Computed values

r2SCAN+U predicts that Mn2FeMoO6 (space group P1) has a modulus of rigidity of 62 GPa and a Young modulus of 165 GPa. r2SCAN meta-GGA gives hexagonal Re2C (space group P63/mmc) a modulus of rigidity of 282 GPa and a Young modulus of 693 GPa. r2SCAN meta-GGA predicts that tetragonal La2Mn2O3Se2 (space group I4/mmm) has a modulus of rigidity of 45 GPa and a Young modulus of 114 GPa. r2SCAN meta-GGA gives hexagonal YNiSn (space group P-62m) a modulus of rigidity of 59 GPa and a Young modulus of 147 GPa. r2SCAN meta-GGA gives rhombohedral CaTaN2 (space group R-3m) a modulus of rigidity of 158 GPa and a Young modulus of 381 GPa. r2SCAN+U predicts that monoclinic Sr2CeMnO6 (space group P21/c) has a modulus of rigidity of 65 GPa and a Young modulus of 170 GPa. DFT (PBEsol) gives orthorhombic CeNd2Os2 (space group Immm) a modulus of rigidity of 37 GPa and a Young modulus of 99 GPa. r2SCAN meta-GGA predicts that tetragonal Ti3Pd2 (space group I4/mmm) has a modulus of rigidity of 53 GPa and a Young modulus of 143 GPa. r2SCAN+U predicts that rhombohedral ScVO3 (space group R-3) has a modulus of rigidity of 82 GPa and a Young modulus of 216 GPa. r2SCAN+U predicts that BaMn2O4 (space group Pbcn) has a modulus of rigidity of 41 GPa and a Young modulus of 107 GPa. r2SCAN meta-GGA predicts that Y2GeP (space group Cmcm) has a modulus of rigidity of 57 GPa and a Young modulus of 140 GPa. r2SCAN+rVV10 gives trigonal Ba3Si6O12N2 (space group P-3) a modulus of rigidity of 50 GPa and a Young modulus of 124 GPa. DFT (PBEsol) gives hexagonal Nb4AlC2 (space group P63/mmc) a modulus of rigidity of 110 GPa and a Young modulus of 280 GPa. r2SCAN+D4 predicts that C4H2ON3ClF6 (space group P-1) has a modulus of rigidity of 5 GPa and a Young modulus of 13 GPa. r2SCAN meta-GGA predicts that Gd2Fe2I (space group P63/mmc) has a modulus of rigidity of 20 GPa and a Young modulus of 50 GPa. r2SCAN meta-GGA gives orthorhombic Hf4O (space group Cmce) a modulus of rigidity of 84 GPa and a Young modulus of 212 GPa. In the lab, In2O3 (phase not stated) shows a Young's modulus of 160.03 GPa (film, 298 K, crystallised by plasma bombardment at -800 V bias, on glass, 30 nm indentation depth, nanoindentation). r2SCAN meta-GGA gives bixbyite In2O3 a modulus of rigidity of 64 GPa and a Young modulus of 172 GPa. r2SCAN meta-GGA gives MgRh2P (space group Pnma) a modulus of rigidity of 57 GPa and a Young modulus of 154 GPa. r2SCAN+rVV10 gives gibbsite Al(OH)3 a modulus of rigidity of 28 GPa and a Young modulus of 74 GPa. r2SCAN+rVV10 gives monoclinic Tl3S2 (space group Pm) a modulus of rigidity of 9 GPa and a Young modulus of 23 GPa. r2SCAN+rVV10 predicts that L21 ScPd2Ga has a modulus of rigidity of 38 GPa and a Young modulus of 106 GPa. r2SCAN meta-GGA predicts that tetragonal Fe2Co13 (space group I4/mmm) has a modulus of rigidity of 110 GPa and a Young modulus of 280 GPa. r2SCAN meta-GGA predicts that orthorhombic Y2S3 (space group Pnma) has a modulus of rigidity of 45 GPa and a Young modulus of 113 GPa. r2SCAN+rVV10 gives triclinic MgMo3S4 (space group P-1) a modulus of rigidity of 52 GPa and a Young modulus of 133 GPa. r2SCAN meta-GGA predicts that kalsilite (KAlSiO4) (space group P63) has a modulus of rigidity of 32 GPa and a Young modulus of 82 GPa. r2SCAN meta-GGA gives tetragonal CaYAlO4 (space group I4mm) a modulus of rigidity of 116 GPa and a Young modulus of 287 GPa. r2SCAN meta-GGA gives triclinic Na4FeAl3O8 (space group P1) a modulus of rigidity of 40 GPa and a Young modulus of 104 GPa. r2SCAN+U gives Cu3MgV4O14 (space group P1) a modulus of rigidity of 31 GPa and a Young modulus of 82 GPa. r2SCAN+rVV10 gives O3-KCrS2 a modulus of rigidity of 41 GPa and a Young modulus of 101 GPa. r2SCAN meta-GGA predicts that orthorhombic Pd3Cu5 (space group Cmmm) has a modulus of rigidity of 45 GPa and a Young modulus of 124 GPa. r2SCAN meta-GGA predicts that tetragonal Zr2Ir (space group I4/mcm) has a modulus of rigidity of 35 GPa and a Young modulus of 96 GPa. r2SCAN meta-GGA gives cubic Ba2CaTeO6 (space group Fm-3m) a modulus of rigidity of 72 GPa and a Young modulus of 179 GPa.